First-principles data

Calculations on a hexagonal C(0001)/triclinic In₄Sn₃O₁₂(001) junction with r2SCAN+rVV10 (remark: this method failed a lab check: work of separation) yield a work of separation of 0.36 J/m².

With r2SCAN meta-GGA, we obtain for amorphous BaMgO2 on GaN (remark: a learned potential made the glass) an insulator density of 4.351 g/cm³ and an insulator's optical permittivity of 3.261.